Computed values

cubic BaO(100) with a NaCl-type TbAs(100) overlayer; r²SCAN+rVV10; shortest distance across 2.12 Å; interface dipole 1.89 eV
layered LiNbO2(0001) with a face-centered cubic Au(111) overlayer; r²SCAN+rVV10; shortest distance across 2.80 Å; interface dipole 3.66 eV
monoclinic LuNbO4(010) with a tetragonal Ni2B(110) overlayer; r²SCAN+rVV10; shortest distance across 1.88 Å; interface dipole 0.443 eV
rhombohedral RbLaSe2(10-11) with an orthorhombic Ti9Se2(010) overlayer; r²SCAN+rVV10; shortest distance across 2.51 Å; interface dipole 1.87 eV
tetragonal CdZnTe2(100) [zincblende (110)] with a hexagonal YSi2(11-20) overlayer, lattice match 3; r²SCAN+rVV10; shortest distance across 2.73 Å; interface dipole -0.740 eV
cubic ZrO2(111) with a cubic C(100) overlayer, lattice match 3; r²SCAN+rVV10; shortest distance across 1.28 Å
orthorhombic P2O5(100) with a rhombohedral Bi(01-12) overlayer; r²SCAN+rVV10; shortest distance across 3.09 Å; interface dipole 0.0141 eV
cubic CuI(110) with a body-centered cubic Mo(110) overlayer; r²SCAN+rVV10; shortest distance across 2.58 Å; interface dipole 1.24 eV
monoclinic InTaO4(010) with a face-centered cubic Ag(111) overlayer; r²SCAN+rVV10; shortest distance across 2.32 Å; interface dipole -0.339 eV
monoclinic Al2Ge2O7(11-1) with a face-centered cubic Pt(111) overlayer; r²SCAN+rVV10; shortest distance across 2.11 Å; interface dipole 0.332 eV
tetragonal Ba4Sb2O(001) with a hexagonal TiSe(10-10) overlayer; r²SCAN+rVV10; shortest distance across 3.20 Å; interface dipole 0.944 eV
stannite-type Cu2CdGeTe4(001) with a tetragonal CoPt(001) overlayer; r²SCAN+rVV10; shortest distance across 2.33 Å; interface dipole 0.114 eV